DFT results

formula; case; method; remark; Hirshfeld atomic charge q(Cu) in the product [e]
oxidative addition reaction Cu(acac)(g) + HCl(g) → CuH(acac)Cl(g); acac: acetylacetonate; ωB97X-D3(BJ); "a species has a lower, rearranged form; a species is a high-lying triplet, not what would really form"; 0.57